Simulation summary

Q: What does r²SCAN give for Rb6Au2O in P21/c?
A: The electron population outside the atomic regions per formula unit is 0.13.

Task: estimate the r²SCAN result for Ba2Pd in I41/amd.
Answer: electron population outside the atomic regions per formula unit 0.09